C (Fd3̄m), point defect O(C), charge state 0, 2 unpaired spins
functional: r2SCAN
displacement of O from the lattice site: 0.33 Å

the gas-phase reaction SnH3(iPr) → SnH3 + iPr
functional: r2SCAN-D4//PBE0-D3(BJ)
bond dissociation enthalpy at 298 K: 223.9 kJ/mol